Computed values

Calculations on the (100) surface of MgIrZn2 (space group I4/mmm) (7.6 Å film) with HISS+SOC yield a workfunction of 4.2 eV. With r2SCAN meta-GGA, we obtain for a slab model of the (010) surface of intermetallic AgAuCuSn (≈9-Å-thick layer with the outermost Ag substituted by In, indices in the ordered crystal's lattice basis) a workfunction of 4.2 eV.